DFT results

WP (space group P-6m2) by PET-OMAD-S (machine-learned potential) => E_f -0.49 eV/atom